Calculated properties

| compound | symmetry | case | theory | result |
|---|---|---|---|---|
| BGa2InPSb3 | #8 | +2% biaxial (010) strain at constant perpendicular cell length | PBEsol | energy difference ΔE with respect to the unstrained lattice 8.623 meV per atom; mean in-plane stress (negative in compression) 2.614 GPa |
| O2S3Sb2Sr2 | #12 | (001) plane strained biaxially by +2.4% | r2SCAN+rVV10 | energy difference ΔE with respect to the unstrained lattice 8.501 meV per atom; mean in-plane stress (negative in compression) 2.517 GPa |
| magnesium zinc oxide (MgZnO2) | #129 | -1.5% [100] uniaxial strain | PBEsol | energy difference ΔE with respect to the unstrained lattice 1.819 meV per atom; σ_uniaxial (tensile > 0) -3.924 GPa |
| lead cadmium tin telluride (PbCdSn2Te4) | #10 | -2.4% [001] uniaxial strain | LDA | energy difference ΔE with respect to the unstrained lattice 2.534 meV per atom; σ_uniaxial (tensile > 0) -1.042 GPa |
| zirconium monotelluride (ZrTe) | #187 | (10-10) plane strained biaxially by +0.8% | HSE06 | energy difference ΔE with respect to the unstrained lattice 1.727 meV per atom; mean in-plane stress (negative in compression) 1.480 GPa |
| lithium gold hydride (LiAuH2) | #166 | -1% [11-20] uniaxial strain | LDA | energy difference ΔE with respect to the unstrained lattice 0.205 meV per atom; σ_uniaxial (tensile > 0) -0.507 GPa |
| AgCNO | #11 | (001) plane strained biaxially by -1% | rVV10 | energy difference ΔE with respect to the unstrained lattice 0.240 meV per atom; mean in-plane stress (negative in compression) -0.261 GPa |
| BeO | P42/mnm | +2% uniaxial strain along [110], other dimensions held | PET-MAD-S 1.6 (machine-learned potential) | energy difference ΔE with respect to the unstrained lattice 3.327 meV per atom; σ_uniaxial (tensile > 0) 7.414 GPa |